{"formula": "Cm(NO3)(OH)2", "sg": "P2_1", "xc": "r2SCAN+rVV10 shifted to the HSE06 gap", "direct absorption onset at α = 1 μm⁻¹ [eV]": 5.00, "calculated absorption onset relative to the band gap [eV]": 0.08, "direct absorption onset at α = 10 μm⁻¹ [eV]": 5.42, "direct absorption coefficient at 589 nm [per μm]": 0.00, "ideal solar cell efficiency for a 0.5 μm thick absorber with direct absorption only [%]": 0.0}
{"formula": "Ag4HgCl8", "sg": "P-1", "xc": "r2SCAN+rVV10", "g(EF) [per eV per atom]": 0.40}
{"formula": "NaLiCe2Br8", "sg": "P2/m", "xc": "r2SCAN+U", "calculated Eg [eV]": 2.06}
{"formula": "LaY4Sb5", "sg": "Immm", "xc": "r2SCAN+rVV10", "5d-projected local density of states at the Fermi level per eV per lanthanum atom": 0.14, "4f-projected local density of states at the Fermi level per eV per lanthanum atom": 0.029, "4d-projected local density of states at the Fermi level per eV per yttrium atom": 0.11, "5s-projected local density of states at the Fermi level per eV per antimony atom": 0.00, "5p-projected local density of states at the Fermi level per eV per antimony atom": 0.084}